Simulation summary

With r2SCAN with HSE06 band edges, we obtain for Ti_Cu in copper titanium telluride Cu2TiTe3 (C2/m) (Wyck. 4i, x/a = 0.05, y/b = 0, z/c = 0.15) a number of singly occupied orbitals in the +1 charge state of 2.
With r2SCAN with HSE06 band edges, we obtain for N_O in cadmium zinc oxide Cd2ZnO3 (Imm2) (2b position, fractional coordinates 0, 0.5, 0.72) (remark: further charges may be stable) a number of singly occupied orbitals in the +2 charge state of 1, a number of singly occupied orbitals in the +1 charge state of 2 and a number of singly occupied orbitals in the 0 charge state of 1.
Calculations on Ge vacancy in Bi4Ge3O12 (I-43d) with r2SCAN with HSE06 band edges yield a number of singly occupied orbitals in the -4 charge state of 0.00.
Calculations on In vacancy in InAl3P4 (P-43m) with r2SCAN with HSE06 band edges (remark: further charges may be stable) yield a number of singly occupied orbitals in the +3 charge state of 0.00, a number of singly occupied orbitals in the 0 charge state of 3, a number of singly occupied orbitals in the -1 charge state of 2, a number of singly occupied orbitals in the -2 charge state of 1 and a number of singly occupied orbitals in the -3 charge state of 0.00.
Calculations on Zn_i in α-GeTe with r2SCAN+rVV10 with HSE06 band edges yield a number of singly occupied orbitals in the +2 charge state of 0.00 and a number of singly occupied orbitals in the +1 charge state of 1.
Calculations on N_S in barium bismuth indium sulfide Ba2BiInS5 (Cmc21) (4a (0, 0.04, 0.63)) with r2SCAN+rVV10 with HSE06 band edges (remark: further charges may be stable) yield a number of singly occupied orbitals in the 0 charge state of 1 and a number of singly occupied orbitals in the -1 charge state of 0.00.
Calculations on Al on Ti's site in TiGeO4 (P21/c) with r2SCAN with HSE06 band edges (remark: further charges may be stable) yield a number of singly occupied orbitals in the 0 charge state of 1 and a number of singly occupied orbitals in the -1 charge state of 0.00.
With r2SCAN with HSE06 band edges, we obtain for Co_Ga in strontium gallium oxide Sr5Ga6O14 (P21/c) (4e Wyckoff site, (x, y, z) = (0.1, 0.73, 0.74)) a number of singly occupied orbitals in the +1 charge state of 5, a number of singly occupied orbitals in the 0 charge state of 4 and a number of singly occupied orbitals in the -1 charge state of 3.
With r2SCAN+rVV10 with HSE06 band edges, we obtain for In_Sn in calcium tin fluoride CaSn2F6 (P-1) (Wyck. 2i, x/a = 0.49, y/b = 0.24, z/c = 0.13) a number of singly occupied orbitals in the +1 charge state of 0.00, a number of singly occupied orbitals in the 0 charge state of 1 and a number of singly occupied orbitals in the -1 charge state of 0.00.
With r2SCAN+rVV10 with HSE06 band edges, we obtain for H_i in BrCuHgSe (Pmma) a number of singly occupied orbitals in the +1 charge state of 0.00, a number of singly occupied orbitals in the 0 charge state of 1 and a number of singly occupied orbitals in the -1 charge state of 0.00.
With r2SCAN with HSE06 band edges, we obtain for Se vacancy in ZnAlPSe (R3m) (remark: further charges may be stable) a number of singly occupied orbitals in the +2 charge state of 0.00, a number of singly occupied orbitals in the 0 charge state of 0.00, a number of singly occupied orbitals in the -1 charge state of 1 and a number of singly occupied orbitals in the -2 charge state of 0.00.
Calculations on Mo_Nb in potassium niobium selenide K3NbSe4 (Pnma) with r2SCAN+rVV10 with HSE06 band edges yield a number of singly occupied orbitals in the +1 charge state of 0.00, a number of singly occupied orbitals in the 0 charge state of 1 and a number of singly occupied orbitals in the -1 charge state of 2.
With r2SCAN+rVV10 with HSE06 band edges, we obtain for Si_Ga in Cu3Ga3Se2Te4 (C2) (crystallographic site 4c, frac. coords. [0.12, 1.0, 0.86]) a number of singly occupied orbitals in the +1 charge state of 0.00 and a number of singly occupied orbitals in the 0 charge state of 1.
Calculations on Mg on Ga's site in ScGa7N8 (Cm) (site 4b at 0.25 0.25 0.5) with r2SCAN with HSE06 band edges (remark: further charges may be stable) yield a number of singly occupied orbitals in the 0 charge state of 1 and a number of singly occupied orbitals in the -1 charge state of 0.00.
Calculations on interstitial O in clinoenstatite (MgSiO3) (P21/c) with r2SCAN with HSE06 band edges (remark: further charges may be stable) yield a number of singly occupied orbitals in the 0 charge state of 0.00, a number of singly occupied orbitals in the -1 charge state of 1 and a number of singly occupied orbitals in the -2 charge state of 0.00.
With r2SCAN+rVV10 with HSE06 band edges, we obtain for Se_Zn in ordered Mg0.5Zn0.5Se (P3m1) (remark: further charges may be stable) a number of singly occupied orbitals in the +2 charge state of 0.00, a number of singly occupied orbitals in the +1 charge state of 1, a number of singly occupied orbitals in the 0 charge state of 0.00 and a number of singly occupied orbitals in the -2 charge state of 0.00.
Calculations on V_Ge in AsBe2Ge2P3 (C2) with r2SCAN with HSE06 band edges (remark: further charges may be stable) yield a number of singly occupied orbitals in the +1 charge state of 1 and a number of singly occupied orbitals in the 0 charge state of 0.00.
Calculations on P_S in barium palladium sulfide BaPdS2 (Cmcm) with r2SCAN+rVV10 with HSE06 band edges yield a number of singly occupied orbitals in the +1 charge state of 0.00, a number of singly occupied orbitals in the 0 charge state of 1 and a number of singly occupied orbitals in the -1 charge state of 0.00.
Calculations on O_N in layered hexagonal MgMoN2 with r2SCAN with HSE06 band edges (remark: further charges may be stable) yield a number of singly occupied orbitals in the +1 charge state of 0.00 and a number of singly occupied orbitals in the 0 charge state of 1.
With r2SCAN with HSE06 band edges, we obtain for Ti_Zn in zinc titanium oxide Zn2Ti3O8 (P4332) (remark: further charges may be stable) a number of singly occupied orbitals in the +2 charge state of 0.00 and a number of singly occupied orbitals in the +1 charge state of 1.
With r2SCAN with HSE06 band edges, we obtain for N_O in C2N2O2Sr (R3c) (18b position, fractional coordinates 0.14, 0.43, 0.81) a number of singly occupied orbitals in the +1 charge state of 2, a number of singly occupied orbitals in the 0 charge state of 1 and a number of singly occupied orbitals in the -1 charge state of 0.00.
Calculations on Co on Cu's site in AgCuGa2O4 (P-6m2) with r2SCAN with HSE06 band edges yield a number of singly occupied orbitals in the +1 charge state of 3 and a number of singly occupied orbitals in the 0 charge state of 2.
Calculations on La_Ba in Ba2Na2O2S4U (P-1) with r2SCAN with HSE06 band edges (remark: further charges may be stable) yield a number of singly occupied orbitals in the +1 charge state of 0.00 and a number of singly occupied orbitals in the 0 charge state of 1.
With r2SCAN with HSE06 band edges, we obtain for Al on Sn's site in La3Ga5SnO14 (P321) (remark: By its imaginary polar vibration the perfect crystal would distort at 0 K, and these numbers are for the undistorted form) a number of singly occupied orbitals in the +2 charge state of 1, a number of singly occupied orbitals in the 0 charge state of 1 and a number of singly occupied orbitals in the -1 charge state of 0.00.